DFT results

## HfCp(NMe2)3 adsorbed on fluorinated anatase TiO2(101), with 5.2 terminal F and 5.2 bridging F per nm², coverage 0.86 per nm², intact
r²SCAN+rVV10 results
remark: the gap nearly closes, so it's sensitive to the cell and method
dispersion component of the adsorption energy from the nonlocal correlation functional: -0.75 eV